Simulation summary

r²SCAN+rVV10 predicts that non-crystalline Ge$_{22}$Sb$_{23}$Te$_{55}$ (remark: a learned potential made the glass) has a ρ of 5.722 g/cm3, a Young modulus of 23.7 GPa, a mean coordination number of 2.82, a mean bond length ⟨d⟩ of 2.812 angstrom and a formation energy of 0.0325 eV atom⁻¹.
r2SCAN meta-GGA predicts that a-Fe$_{59}$P$_{16}$Si$_{18}$Ta$_7$ (remark: a learned potential made the glass) has a ρ of 7.580 g/cm3, a mean coordination number of 11.6, a mean bond length ⟨d⟩ of 2.567 angstrom and a formation energy of -0.177 eV atom⁻¹.
r2SCAN meta-GGA gives a-Co$_{0.5}$Fe$_{0.25}$B$_{0.25}$ (remark: a learned potential made the glass) a ρ of 7.894 g/cm3, a mean coordination number of 12.2, a mean bond length ⟨d⟩ of 2.402 angstrom and a formation energy of -0.0127 eV atom⁻¹.
r²SCAN+rVV10 gives amorphous Sn10Se90 (remark: a learned potential made the glass) a ρ of 4.415 g/cm3, a Young modulus of 13.6 GPa, a mean coordination number of 2.21, a mean bond length ⟨d⟩ of 2.439 angstrom and a formation energy of -0.0127 eV atom⁻¹.